First-principles data

r2SCAN meta-GGA predicts that Hf3Ga3Al [Cmcm, no. 63] has an energy of formation of -0.56 eV/atom.
r2SCAN meta-GGA gives Ca3In2Ga [P-3m1, no. 164] a unscreened plasma energy of free electrons of 6.19 eV, a lowest plasmon of 10.85 eV, a plasmonic quality −ε1/ε2 at 633 nm of 1.1, a sunlight absorbed by an opaque piece of 32 %, a daylight through a 10 nm film of 41 % and a width of hyperbolic range of 0.00 eV.
r2SCAN meta-GGA predicts that La2Ni4InAs3 [P-4m2, no. 115] has a mean Bader basin volume (La) of 20.8 Å³, a mean Bader basin volume (Ni) of 14.0 Å³, a mean Bader basin volume (In) of 18.7 Å³ and a mean Bader basin volume (As) of 20.2 Å³.
r²SCAN+rVV10 gives CH6CaN2O10Re2 [P-1] a field gradient Vzz (Ca) of 0.75 ×10²¹ V/m², a field gradient's asymmetry (Ca) of 0.67, a quadrupole coupling size (Ca) of 0.742 MHz, a highest NQR line (Ca) of 0.152 MHz, a field gradient Vzz (C) of 3.92 ×10²¹ V/m² and a field gradient's asymmetry (C) of 0.10.
r²SCAN+rVV10 predicts that KSn2I5 [I4/mcm, no. 140] has an electron mass (in the ab plane) of 0.21 m_e.
r²SCAN+rVV10 gives TiBi4 [P4/mcc, no. 124] a states at Fermi level with spin-orbit coupling of 0.59 per eV per atom.
HSE06 hybrid DFT gives Cs2CeW3O12 [R-3m] a theoretical least direct gap of 3.31 eV, a theoretical band gap with spin-orbit coupling of 3.23 eV and a theoretical least direct gap with spin-orbit coupling of 3.23 eV.
r2SCAN meta-GGA predicts that V2CoNi [P4/mmm, no. 123] has a bulk modulus of 208 GPa.
HSE06 hybrid DFT predicts that Ru2IrO6 [P321, no. 150] has a theoretical band gap of 0.00 eV.
r²SCAN+rVV10 shifted to the HSE06 gap predicts that C22H20Mn2N4O12P2 [P-1, no. 2] has a refractive index at long wavelengths of 1.70, an electronic permittivity of 2.89, a refractive index at 589 nm of 1.74, a birefringence at long wavelengths of 0.322, a birefringence at 589 nm of 0.362 and a Abbe number of 25.
r²SCAN+rVV10 gives Rb2Yb2SbP [P4mm] a mean electron mass of 0.87 m_e.
r2SCAN meta-GGA gives NaPa(AsO4)2 [I-4m2, no. 119] a distance to the next valence band of 0.03 eV.
r2SCAN meta-GGA predicts that Y2MnIr3 [P63/mmc] has a states at the Fermi level of 0.65 per eV per atom.
r2SCAN meta-GGA predicts that LaIr2Zn4 [P42/mnm, no. 136] has a mean interband ε2 from 800 to 2500 nm of 35.
r2SCAN meta-GGA gives PbP2O7 [P21, no. 4] a distance to the next valence band of 0.00 eV.
r²SCAN+rVV10 predicts that K3PoF [Pm-3m, no. 221] has a mean Bader charge (K) of 0.79 e, a mean Bader charge (Po) of -1.49 e and a mean Bader charge (F) of -0.88 e.
r²SCAN shifted to the HSE06 gap gives ZnInGaSeS3 [P1, no. 1] a refractive index at long wavelengths of 2.38, an electronic permittivity of 5.67, a refractive index at 589 nm of 2.52, a birefringence at long wavelengths of 0.022, a birefringence at 589 nm of 0.027 and a Abbe number of 12.
r2SCAN meta-GGA gives Ho7Rh3 [P63mc, no. 186] a volume of 24.9 Å³/atom.
r2SCAN meta-GGA predicts that WCr4 [I4/m] has a bulk modulus of 141 GPa.
r2SCAN meta-GGA gives Mn3FeN3 [P63/mmc, no. 194] a plasma frequency of 1.55 eV, a rms Fermi velocity of 1.83 ×10⁵ m/s, a resistivity times mean free path of 40.5 ×10⁻¹⁶ Ω m², a lowest plasma frequency of 1.46 eV, a highest plasma frequency of 1.71 eV and a resistivity times mean free path along best axis of 39.9 ×10⁻¹⁶ Ω m².
r2SCAN meta-GGA predicts that Ca2ZnIn [Fm-3m, no. 225] has a permittivity at 633 nm (ε1) of -4.5 and a permittivity at 633 nm (ε2) of 12.
r²SCAN+rVV10 shifted to the HSE06 gap predicts that BaCaMnSe3 [Cmcm, no. 63] has a theoretical onset above band gap of 0.65 eV, an onset of direct absorption at 10 per μm of 3.48 eV, a direct absorption at 589 nm of 0.00 per μm and an efficiency of an ideal solar cell 0.5 μm thick by direct absorption of 3.1 %.
r2SCAN meta-GGA predicts that AgPa2NbO8 [I-4, no. 82] has an electron density of states mass of 14 m_e, an effective density of conduction states at 300 K of 1.4e+21 per cm³, a distance to the next conduction band of 0.02 eV, a hole mass of 4.4 m_e, a hole density of states mass of 4.2 m_e and an effective density of valence states at 300 K of 2.1e+20 per cm³.
r2SCAN meta-GGA predicts that WMnP [Pnma, no. 62] has a theoretical band gap of 0.00 eV.
r²SCAN+U shifted to the HSE06 gap predicts that KUTiO5 [C2/c] has a refractive index at 589 nm (at 8° from a) of 1.91, a refractive index at 589 nm (along b) of 1.97 and a refractive index at 589 nm (nearly perpendicular to the ab plane) of 1.98.
r²SCAN+rVV10 shifted to the HSE06 gap gives Sc2OBr2 [C2/m, no. 12] a refractive index at 589 nm (along c) of 2.08, a refractive index at 589 nm (perpendicular to the bc plane) of 2.33 and a refractive index at 589 nm (along b) of 3.28.
r2SCAN meta-GGA predicts that La2Zn4AlSi3 [P-4m2, no. 115] has a bulk modulus of 85 GPa.
r2SCAN meta-GGA predicts that CaScAl4 [F-43m, no. 216] has an interband ε2 (0.5 eV) of 86, an interband ε2 (0.75 eV) of 45, an interband ε2 (1 eV) of 23, an interband ε2 (1.25 eV) of 18, an interband ε2 (1.5 eV) of 17 and an interband ε2 (2 eV) of 30.
r2SCAN meta-GGA predicts that HfPt2Zn [Fm-3m, no. 225] has an absorption of a small sphere in water (400 to 700 nm) of 28 μm²/μm³ and an absorption of a small sphere in water (700 to 1350 nm) of 2.3 μm²/μm³.
HSE06 hybrid DFT gives CsErCuSe3 [Cmcm, no. 63] (remark: 4f levels left out) a theoretical band gap of 0.00 eV.
r2SCAN meta-GGA predicts that V12CrAl3 [Pmmm, no. 47] has a magnetisation of 0.22 T and a spin polarisation at Fermi level of -10 %.
r²SCAN+rVV10 predicts that Cs2PaTeI5 [I4mm, no. 107] has a hole mass (in the ab plane) of 2.0 m_e and a hole mass (along c) of 0.80 m_e.